When Ti3Nb3Pd2 (R32) is calculated with r²SCAN, the D$_{calc}$ is 7.944 g/cc, the average nearest-neighbor distance is 2.620 Å, the unit-cell parameter a is 7.206 Å, the unit-cell edge length c is 8.857 Å and the average of the 12 shortest interatomic distances from the Pd site is 2.852 Å.
When rhombohedral In$_5$N$_3$As$_2$ (R3m, rhombohedral) is calculated with r²SCAN, the D$_{calc}$ is 6.315 g/cc, the average nearest-neighbor distance is 2.286 Å, the unit-cell parameter a is 3.810 Å, the unit-cell edge length c is 48.07 Å and the average of the 4 shortest interatomic distances from the As site is 2.554 Å.